- Pd diffusion along the coincidence interface of Cu(111) with β-Si3N4(0001), matched at 9:1 surface cells, rotated by 0°, Si3N4 strained by -0.3% and -0.3%: PBEsol (remark: the same calculation in r2SCAN missed its lab check; an idealized interface) energy difference between substitutional Pd and the most stable state of Pd there 0.00 eV, relative stability of the Pd_Cu–V_Cu pair (energy above the most stable Pd state there) 0.82 eV, Pd interstitial(cy) energy relative to the Pd ground-state configuration there 0.39 eV